Simulation summary

LDA gives GeSi5C6 (#157) (biaxially strained by +0.5% in the (10-10) plane) a me* of 0.34 m_e. PBE+D3(BJ) gives ordered Mg0.75Zn0.25O (#47) (+3.38% shear, axes [001] and [100]) a me* of 0.29 m_e.